Relaxed structures from a DFT study of interstitial Ni at the threading edge (a-type) dislocation in GaN (P63mc)

They can include metastable forms and reference structures, such as a clean host or a free molecule. Learned potentials proposed many of the starting structures, and made any amorphous part.

The defect in the dipole's cell (Ga340N340Ni, charge -2), relaxed in r2SCAN:
681
Lattice="27.1075 0 -0.0001 1.6682 27.6389 -0.0003 0 0 10.3674" pbc="T T T"
Ga 19.435 0.165 -0.001
Ga 16.044 0.337 0.003
Ga 2.509 0.541 0
Ga 12.649 0.541 0.002
Ga 5.906 0.701 0.001
Ga 9.265 0.705 0.002
Ga 17.814 2.941 -0.001
Ga 14.456 3.103 0
Ga 4.13 3.288 0
Ga 11.05 3.314 0
Ga 7.594 3.469 0.002
Ga 27.402 8.513 -0.001
Ga 14.957 8.58 -0.001
Ga 3.332 8.721 0
Ga 7.647 17.404 0
Ga 10.727 17.373 0.001
Ga 6.072 20.149 0
Ga 12.323 20.109 0.001
Ga 9.203 20.169 0.001
Ga 20.456 22.447 0.012
Ga 7.61 22.911 -0.001
Ga 10.835 22.898 -0.001
Ga 19.289 25.207 0.01
Ga 15.894 25.417 0
Ga 9.242 25.64 0
Ga 12.55 25.578 -0.001
N 21.32 19.284 1.846
N 18.037 8.448 1.948
N 21.161 8.382 1.947
N 24.294 8.405 1.947
N 27.407 8.52 1.947
N 14.948 8.594 1.947
N 3.338 8.738 1.94
N 11.934 8.81 1.937
N 6.165 9.147 1.895
N 9.12 9.196 1.888
N 19.648 11.2 1.937
N 22.709 11.165 1.936
N 25.765 11.247 1.937
N 16.617 11.345 1.94
N 1.661 11.457 1.938
N 13.627 11.553 1.939
N 4.592 11.773 1.926
N 10.694 11.83 1.924
N 7.637 11.923 1.921
N 21.19 13.941 1.921
N 24.226 13.96 1.922
N 18.183 14.088 1.929
N 27.212 14.178 1.931
N 15.206 14.31 1.937
N 3.067 14.458 1.933
N 12.23 14.53 1.935
N 6.103 14.624 1.933
N 9.184 14.646 1.934
N 22.726 16.634 1.894
N 19.722 16.796 1.907
N 25.68 16.878 1.915
N 16.771 17.066 1.93
N 1.532 17.171 1.931
N 4.566 17.344 1.938
N 13.775 17.262 1.938
N 7.645 17.413 1.941
N 10.728 17.384 1.941
N 24.126 19.526 1.866
N 18.409 19.81 1.911
N 27.034 19.881 1.919
N 15.386 19.994 1.936
N 2.972 20.055 1.936
N 12.313 20.117 1.944
N 6.075 20.152 1.944
N 9.2 20.173 1.946
Ni 21.293 21.105 1.883
N 24.988 22.472 1.911
N 20.303 22.617 1.912
N 17.222 22.653 1.931
N 28.249 22.688 1.94
N 4.382 22.832 1.948
N 14.028 22.806 1.948
N 22.792 0.147 1.965
N 19.438 0.151 1.969
N 16.029 0.33 1.967
N 26.209 0.319 1.961
N 2.511 0.512 1.963
N 12.639 0.521 1.966
N 5.905 0.684 1.969
N 9.259 0.69 1.97
N 17.813 2.926 1.964
N 21.125 2.87 1.962
N 24.443 2.911 1.962
N 0.714 3.058 1.963
N 14.448 3.086 1.965
N 4.131 3.256 1.968
N 11.044 3.287 1.97
N 7.591 3.463 1.982
N 19.516 5.628 1.958
N 22.765 5.614 1.957
N 16.254 5.72 1.961
N 26.037 5.681 1.959
N 2.259 5.837 1.964
N 12.938 5.891 1.965
N 5.677 6.11 1.976
N 9.525 6.167 1.975
N 7.609 22.904 1.952
N 10.823 22.894 1.952
N 22.778 24.983 1.973
N 19.254 25.235 1.971
N 26.287 25.217 1.958
N 2.584 25.421 1.955
N 15.871 25.407 1.96
N 5.931 25.573 1.959
N 9.237 25.627 1.961
N 12.537 25.567 1.961
Ga 19.461 1.998 2.593
Ga 22.784 1.997 2.59
Ga 16.096 2.157 2.596
Ga 26.159 2.15 2.592
Ga 2.459 2.343 2.596
Ga 12.708 2.354 2.597
Ga 5.891 2.535 2.6
Ga 9.292 2.544 2.6
Ga 21.136 4.71 2.592
Ga 17.865 4.766 2.592
Ga 24.412 4.751 2.591
Ga 0.627 4.888 2.593
Ga 14.555 4.916 2.594
Ga 4.02 5.085 2.6
Ga 11.171 5.12 2.599
Ga 7.582 5.321 2.637
Ga 19.579 7.469 2.593
Ga 22.734 7.455 2.592
Ga 25.888 7.519 2.593
Ga 16.442 7.558 2.594
Ga 1.904 7.658 2.596
Ga 13.348 7.71 2.595
Ga 4.935 7.87 2.598
Ga 10.347 7.92 2.595
Ga 21.169 10.22 2.59
Ga 24.259 10.242 2.59
Ga 18.093 10.289 2.592
Ga 15.056 10.438 2.592
Ga 27.327 10.358 2.592
Ga 3.23 10.577 2.591
Ga 12.065 10.649 2.59
Ga 6.15 10.941 2.592
Ga 9.147 10.979 2.59
Ga 19.652 13.034 2.585
Ga 22.711 12.995 2.583
Ga 25.77 13.078 2.587
Ga 16.637 13.188 2.588
Ga 1.662 13.298 2.587
Ga 13.654 13.398 2.589
Ga 4.624 13.587 2.592
Ga 10.681 13.639 2.592
Ga 7.649 13.72 2.592
Ga 21.186 15.763 2.572
Ga 24.251 15.775 2.578
Ga 18.186 15.924 2.584
Ga 27.231 16.015 2.582
Ga 15.222 16.159 2.586
Ga 3.089 16.288 2.588
Ga 6.12 16.443 2.592
Ga 12.225 16.357 2.592
Ga 9.182 16.464 2.593
Ga 22.76 18.415 2.59
Ga 19.757 18.615 2.604
Ga 25.661 18.708 2.569
Ga 16.847 18.917 2.579
Ga 1.49 19.01 2.583
Ga 13.824 19.099 2.59
Ga 4.543 19.173 2.589
Ga 7.642 19.241 2.592
Ga 10.747 19.214 2.592
Ga 23.621 21.248 2.597
Ga 18.732 21.628 2.617
Ga 26.69 21.688 2.573
Ga 15.592 21.823 2.586
Ga 2.797 21.879 2.58
Ga 12.408 21.949 2.588
Ga 6.012 21.982 2.587
Ga 9.215 22.005 2.589
Ga 20.934 24.246 2.633
Ga 24.61 24.255 2.584
Ga 17.515 24.459 2.586
Ga 28.04 24.5 2.581
Ga 14.171 24.632 2.588
Ga 4.289 24.66 2.585
Ga 7.595 24.738 2.589
Ga 10.876 24.728 2.589
Ga 22.777 26.861 2.59
Ga 19.356 27.038 2.602
Ga 26.204 27.043 2.587
Ga 2.513 27.245 2.589
Ga 15.964 27.231 2.594
Ga 5.906 27.41 2.591
Ga 12.588 27.405 2.593
Ga 9.251 27.469 2.593
Ga 7.657 8.438 2.72
N 24.413 4.771 4.55
N 19.581 7.467 4.54
N 22.733 7.455 4.54
N 25.883 7.519 4.538
N 16.451 7.552 4.539
N 1.889 7.652 4.535
N 13.37 7.696 4.534
N 4.906 7.847 4.526
N 10.386 7.891 4.522
N 7.664 8.147 4.514
N 21.169 10.208 4.532
N 24.263 10.231 4.532
N 18.088 10.272 4.534
N 27.334 10.344 4.533
N 15.051 10.416 4.534
N 3.244 10.556 4.53
N 12.057 10.626 4.529
N 6.168 10.896 4.509
N 9.136 10.938 4.506
N 19.644 13.013 4.523
N 22.714 12.979 4.521
N 25.778 13.066 4.524
N 16.623 13.162 4.529
N 1.684 13.272 4.527
N 13.636 13.37 4.531
N 4.645 13.559 4.523
N 10.666 13.613 4.524
N 7.652 13.697 4.52
N 21.179 15.742 4.5
N 24.239 15.782 4.507
N 18.177 15.902 4.519
N 27.251 15.986 4.519
N 15.201 16.125 4.528
N 3.108 16.263 4.527
N 12.209 16.334 4.531
N 6.128 16.424 4.529
N 9.177 16.446 4.53
N 22.667 18.484 4.483
N 19.761 18.616 4.505
N 25.67 18.672 4.494
N 16.815 18.876 4.517
N 1.503 18.986 4.525
N 13.806 19.078 4.534
N 4.551 19.16 4.533
N 7.642 19.231 4.536
N 10.738 19.201 4.537
N 23.731 21.29 4.464
N 18.698 21.595 4.533
N 26.748 21.697 4.529
N 15.573 21.818 4.542
N 2.82 21.882 4.537
N 12.399 21.949 4.544
N 6.018 21.985 4.542
N 9.213 22.007 4.544
N 24.626 24.319 4.549
N 28.05 24.537 4.546
N 4.295 24.684 4.549
N 19.458 2.022 4.558
N 22.789 2.025 4.556
N 16.1 2.175 4.559
N 26.165 2.188 4.553
N 2.463 2.381 4.558
N 12.707 2.385 4.561
N 5.893 2.561 4.568
N 9.29 2.568 4.569
N 21.137 4.725 4.55
N 17.867 4.781 4.552
N 0.625 4.915 4.551
N 14.563 4.933 4.553
N 4.018 5.115 4.561
N 11.175 5.145 4.562
N 7.587 5.332 4.595
N 20.989 24.18 4.574
N 17.515 24.481 4.552
N 10.874 24.744 4.552
N 14.167 24.652 4.552
N 7.597 24.755 4.551
N 22.78 26.889 4.564
N 19.371 27.033 4.567
N 26.213 27.092 4.552
N 2.52 27.287 4.552
N 15.962 27.264 4.557
N 5.911 27.44 4.557
N 12.584 27.432 4.559
N 9.251 27.492 4.559
Ga 24.08 19.574 5.119
Ga 24.982 22.468 5.137
Ga 19.434 0.154 5.182
Ga 22.786 0.163 5.179
Ga 16.052 0.323 5.188
Ga 26.204 0.35 5.182
Ga 2.51 0.543 5.184
Ga 12.65 0.541 5.186
Ga 5.906 0.702 5.185
Ga 9.265 0.706 5.186
Ga 17.814 2.937 5.183
Ga 21.123 2.879 5.181
Ga 24.44 2.93 5.181
Ga 0.71 3.087 5.182
Ga 14.458 3.099 5.184
Ga 4.131 3.289 5.184
Ga 11.05 3.314 5.184
Ga 7.594 3.47 5.185
Ga 19.518 5.633 5.181
Ga 22.762 5.622 5.18
Ga 16.261 5.725 5.179
Ga 26.031 5.694 5.179
Ga 2.25 5.852 5.177
Ga 12.951 5.896 5.175
Ga 5.679 6.133 5.173
Ga 9.525 6.196 5.171
Ga 18.04 8.442 5.182
Ga 21.16 8.382 5.182
Ga 24.291 8.404 5.182
Ga 27.401 8.515 5.183
Ga 14.957 8.58 5.183
Ga 3.331 8.721 5.184
Ga 11.948 8.788 5.182
Ga 6.201 9.092 5.165
Ga 9.097 9.142 5.161
Ga 19.646 11.197 5.18
Ga 22.71 11.166 5.179
Ga 25.766 11.247 5.181
Ga 16.614 11.333 5.181
Ga 1.669 11.442 5.181
Ga 13.623 11.532 5.181
Ga 4.613 11.747 5.178
Ga 10.68 11.803 5.178
Ga 7.641 11.9 5.177
Ga 21.187 13.952 5.173
Ga 24.219 13.982 5.175
Ga 18.182 14.089 5.177
Ga 27.221 14.167 5.176
Ga 15.198 14.291 5.178
Ga 3.082 14.439 5.179
Ga 12.219 14.51 5.182
Ga 6.112 14.61 5.182
Ga 9.181 14.632 5.182
Ga 22.686 16.721 5.161
Ga 19.742 16.835 5.171
Ga 25.674 16.877 5.165
Ga 16.773 17.048 5.172
Ga 1.533 17.154 5.174
Ga 13.774 17.245 5.181
Ga 4.569 17.332 5.182
Ga 7.646 17.404 5.184
Ga 10.727 17.372 5.184
Ga 21.286 19.734 5.153
Ga 18.412 19.784 5.163
Ga 27.003 19.866 5.163
Ga 2.96 20.047 5.179
Ga 15.399 19.98 5.179
Ga 6.072 20.149 5.183
Ga 12.318 20.11 5.184
Ga 9.201 20.169 5.185
Ga 20.631 22.156 5.185
Ga 17.264 22.642 5.195
Ga 28.254 22.698 5.168
Ga 4.382 22.842 5.179
Ga 14.043 22.806 5.184
Ga 7.61 22.912 5.183
Ga 10.829 22.899 5.184
Ga 22.765 24.976 5.182
Ga 19.318 25.144 5.197
Ga 26.275 25.246 5.176
Ga 2.577 25.449 5.179
Ga 15.896 25.417 5.184
Ga 5.93 25.593 5.182
Ga 9.242 25.641 5.184
Ga 12.548 25.58 5.184
N 24.13 19.528 7.038
N 26.209 0.319 7.145
N 2.512 0.512 7.146
N 17.814 2.924 7.148
N 21.125 2.869 7.145
N 24.442 2.91 7.146
N 0.713 3.058 7.146
N 14.45 3.084 7.149
N 19.516 5.628 7.142
N 22.765 5.614 7.141
N 16.254 5.719 7.144
N 26.037 5.681 7.143
N 2.258 5.838 7.147
N 12.939 5.89 7.148
N 18.037 8.449 7.132
N 21.161 8.383 7.131
N 24.294 8.406 7.131
N 27.406 8.521 7.13
N 14.948 8.594 7.131
N 3.338 8.738 7.124
N 11.934 8.81 7.121
N 6.165 9.146 7.078
N 9.12 9.196 7.072
N 19.648 11.203 7.121
N 22.709 11.167 7.12
N 16.618 11.347 7.125
N 25.763 11.251 7.121
N 1.661 11.457 7.122
N 13.627 11.553 7.123
N 4.592 11.773 7.109
N 10.694 11.829 7.108
N 7.637 11.922 7.104
N 21.19 13.947 7.106
N 24.223 13.972 7.107
N 18.185 14.096 7.115
N 27.212 14.179 7.115
N 15.205 14.311 7.121
N 3.066 14.458 7.117
N 12.229 14.529 7.119
N 6.103 14.624 7.117
N 9.183 14.646 7.118
N 22.716 16.659 7.076
N 19.731 16.816 7.098
N 25.68 16.879 7.097
N 16.769 17.07 7.115
N 1.531 17.17 7.115
N 4.566 17.344 7.121
N 13.774 17.262 7.122
N 7.645 17.413 7.124
N 10.728 17.384 7.125
N 21.324 19.547 7.06
N 18.396 19.814 7.096
N 27.03 19.878 7.104
N 15.387 19.991 7.121
N 2.971 20.056 7.12
N 12.313 20.117 7.128
N 6.075 20.152 7.127
N 9.2 20.173 7.13
N 20.459 22.469 7.07
N 24.994 22.477 7.101
N 17.256 22.638 7.141
N 28.257 22.691 7.124
N 4.385 22.833 7.133
N 14.038 22.801 7.138
N 7.61 22.904 7.137
N 10.826 22.893 7.138
N 26.288 25.216 7.142
N 2.585 25.422 7.139
N 15.876 25.402 7.145
N 5.932 25.573 7.143
N 9.238 25.626 7.145
N 12.54 25.565 7.145
N 19.439 0.147 7.152
N 22.79 0.144 7.15
N 16.033 0.325 7.151
N 12.641 0.519 7.15
N 5.905 0.683 7.153
N 9.259 0.69 7.154
N 4.131 3.256 7.152
N 11.045 3.286 7.154
N 7.591 3.463 7.166
N 5.677 6.11 7.159
N 9.525 6.167 7.159
N 22.786 24.972 7.158
N 19.26 25.213 7.154
Ga 22.67 18.478 7.684
Ga 19.828 18.688 7.694
Ga 18.889 21.623 7.699
Ga 20.925 24.139 7.733
Ga 19.461 1.995 7.775
Ga 22.783 1.994 7.773
Ga 26.159 2.15 7.776
Ga 16.098 2.152 7.777
Ga 2.459 2.343 7.779
Ga 12.709 2.353 7.78
Ga 5.891 2.535 7.783
Ga 9.292 2.544 7.783
Ga 21.136 4.71 7.775
Ga 17.866 4.765 7.776
Ga 24.411 4.751 7.775
Ga 0.627 4.888 7.777
Ga 14.556 4.915 7.777
Ga 4.02 5.085 7.784
Ga 11.171 5.12 7.782
Ga 7.582 5.321 7.821
Ga 19.579 7.469 7.776
Ga 22.733 7.455 7.776
Ga 25.887 7.519 7.777
Ga 16.443 7.559 7.777
Ga 1.903 7.659 7.779
Ga 13.349 7.71 7.779
Ga 4.935 7.87 7.781
Ga 10.347 7.919 7.778
Ga 21.17 10.222 7.773
Ga 24.258 10.244 7.774
Ga 18.093 10.29 7.775
Ga 15.057 10.439 7.776
Ga 27.326 10.36 7.776
Ga 3.23 10.577 7.775
Ga 12.065 10.649 7.774
Ga 6.149 10.941 7.775
Ga 9.147 10.979 7.773
Ga 19.653 13.038 7.767
Ga 22.71 13 7.765
Ga 25.766 13.083 7.768
Ga 16.64 13.192 7.77
Ga 1.661 13.298 7.771
Ga 13.654 13.399 7.772
Ga 4.624 13.587 7.775
Ga 10.681 13.639 7.776
Ga 7.648 13.72 7.776
Ga 21.186 15.774 7.751
Ga 24.239 15.794 7.755
Ga 18.195 15.941 7.759
Ga 27.23 16.014 7.765
Ga 15.224 16.16 7.768
Ga 3.089 16.288 7.772
Ga 6.119 16.443 7.776
Ga 12.225 16.357 7.775
Ga 9.182 16.464 7.777
Ga 25.656 18.697 7.753
Ga 16.86 18.922 7.761
Ga 1.49 19.008 7.765
Ga 13.826 19.099 7.771
Ga 4.543 19.173 7.773
Ga 7.642 19.241 7.775
Ga 10.747 19.214 7.775
Ga 23.752 21.195 7.813
Ga 26.714 21.689 7.756
Ga 15.62 21.817 7.762
Ga 2.802 21.879 7.766
Ga 12.415 21.948 7.771
Ga 6.013 21.982 7.771
Ga 9.217 22.004 7.773
Ga 24.604 24.265 7.764
Ga 17.528 24.445 7.761
Ga 28.041 24.503 7.765
Ga 14.176 24.629 7.769
Ga 4.29 24.66 7.77
Ga 7.596 24.738 7.773
Ga 10.878 24.727 7.773
Ga 22.771 26.848 7.768
Ga 19.362 27.021 7.771
Ga 26.203 27.043 7.77
Ga 2.513 27.246 7.773
Ga 15.967 27.226 7.775
Ga 5.906 27.41 7.775
Ga 12.589 27.403 7.776
Ga 9.252 27.469 7.777
Ga 7.657 8.437 7.904
N 22.727 18.428 9.614
N 19.757 18.614 9.641
N 19.458 2.027 9.741
N 22.788 2.026 9.739
N 16.098 2.183 9.741
N 26.164 2.186 9.737
N 2.462 2.379 9.742
N 12.707 2.386 9.744
N 21.137 4.727 9.734
N 17.867 4.784 9.735
N 24.413 4.771 9.733
N 0.625 4.914 9.735
N 14.562 4.935 9.737
N 4.018 5.114 9.745
N 11.175 5.145 9.746
N 19.581 7.467 9.724
N 22.733 7.455 9.723
N 25.883 7.518 9.722
N 16.451 7.553 9.723
N 1.89 7.651 9.718
N 13.37 7.697 9.718
N 4.907 7.847 9.71
N 10.386 7.891 9.706
N 7.664 8.147 9.698
N 21.169 10.208 9.716
N 24.264 10.23 9.716
N 18.087 10.272 9.717
N 27.336 10.342 9.716
N 15.051 10.417 9.718
N 3.244 10.556 9.714
N 12.057 10.627 9.713
N 6.168 10.895 9.693
N 9.136 10.938 9.689
N 19.643 13.012 9.706
N 22.716 12.977 9.704
N 25.784 13.06 9.706
N 16.622 13.164 9.711
N 1.685 13.272 9.711
N 13.636 13.372 9.715
N 4.646 13.559 9.707
N 10.666 13.613 9.707
N 7.652 13.697 9.704
N 21.182 15.738 9.686
N 24.258 15.766 9.686
N 18.173 15.904 9.698
N 27.253 15.988 9.702
N 15.204 16.13 9.712
N 3.11 16.263 9.71
N 12.21 16.335 9.714
N 6.129 16.425 9.712
N 9.178 16.447 9.714
N 25.666 18.679 9.679
N 16.839 18.889 9.707
N 1.501 18.987 9.707
N 13.815 19.08 9.718
N 4.55 19.16 9.717
N 7.643 19.231 9.72
N 10.742 19.202 9.721
N 23.631 21.284 9.651
N 18.812 21.607 9.683
N 26.711 21.694 9.712
N 15.609 21.814 9.724
N 2.806 21.882 9.723
N 12.412 21.948 9.728
N 6.015 21.985 9.727
N 9.217 22.007 9.729
N 20.968 24.221 9.723
N 24.611 24.314 9.733
N 17.522 24.483 9.736
N 28.043 24.532 9.73
N 14.172 24.65 9.735
N 4.293 24.682 9.733
N 10.876 24.742 9.735
N 7.597 24.754 9.735
N 22.775 26.893 9.746
N 19.368 27.058 9.742
N 26.21 27.088 9.736
N 2.518 27.284 9.736
N 15.963 27.263 9.741
N 5.91 27.439 9.74
N 12.585 27.43 9.742
N 9.252 27.491 9.742
N 5.893 2.56 9.752
N 9.29 2.567 9.753
N 7.587 5.331 9.778
Ga 6.201 9.092 10.349
Ga 9.097 9.142 10.345
Ga 22.711 16.676 10.343
Ga 19.732 16.813 10.345
Ga 24.078 19.563 10.322
Ga 18.435 19.792 10.342
Ga 27.004 19.865 10.35
Ga 24.935 22.462 10.331
Ga 17.291 22.64 10.348
Ga 22.787 0.165 10.361
Ga 26.203 0.348 10.365
Ga 21.123 2.882 10.365
Ga 24.441 2.93 10.364
Ga 0.71 3.086 10.366
Ga 19.518 5.634 10.364
Ga 22.763 5.622 10.364
Ga 16.261 5.726 10.363
Ga 26.031 5.693 10.363
Ga 2.25 5.851 10.36
Ga 12.95 5.898 10.358
Ga 5.679 6.133 10.357
Ga 9.524 6.196 10.354
Ga 18.04 8.443 10.366
Ga 21.16 8.381 10.365
Ga 24.291 8.404 10.365
Ga 11.948 8.789 10.366
Ga 19.645 11.196 10.364
Ga 22.71 11.163 10.363
Ga 25.769 11.243 10.364
Ga 16.614 11.334 10.364
Ga 1.67 11.442 10.364
Ga 13.623 11.534 10.364
Ga 4.613 11.747 10.362
Ga 10.68 11.804 10.362
Ga 7.641 11.9 10.361
Ga 21.187 13.944 10.357
Ga 24.227 13.969 10.358
Ga 18.18 14.086 10.359
Ga 27.222 14.167 10.36
Ga 15.199 14.293 10.362
Ga 3.083 14.439 10.363
Ga 12.219 14.51 10.366
Ga 6.112 14.61 10.365
Ga 9.181 14.632 10.366
Ga 25.678 16.877 10.351
Ga 16.773 17.053 10.356
Ga 1.536 17.155 10.359
Ga 13.774 17.246 10.365
Ga 4.57 17.332 10.366
Ga 21.31 19.407 10.354
Ga 2.958 20.047 10.363
Ga 15.407 19.978 10.363
Ga 28.232 22.694 10.356
Ga 4.375 22.841 10.363
Ga 14.06 22.804 10.363
Ga 22.77 24.994 10.364
Ga 26.269 25.241 10.362
Ga 2.573 25.445 10.364
Ga 5.929 25.591 10.366
